DFT results

Q: What does HSE give for Sr_Al in wurtzite AlN (space group #186) (charge 0, spin 1/2, about Cs symmetry, nucleus: Al with 4 N at 1.87 to 1.90 Å, 4.48 Å from the atom with the most spin, mean of 2 alike) (remark: the isotropic part lacks core polarization)?
A: The isotropic hyperfine parameter a for ²⁷Al is 4.00 MHz and the ²⁷Al anisotropic hyperfine constant b (A∥ = a + 2b) is 1.67 MHz.